Computed values

## bare Ge(100), with buckled dimers (p(2×2)), surface Ge atom (bonded to 3 Ge, and to Cl of the adsorbate; 0.7 Å below the adsorbate-free surface's top heavy atom) beside intact adsorbed TaCl5, coverage 0.78 per nm²
r2SCAN+rVV10 results
smallest bond length d(Ge–Ge): 2.46 angstrom
longest Ge–Ge bond: 2.48 angstrom
Ge–Cl bond length to the adsorbate: 2.37 angstrom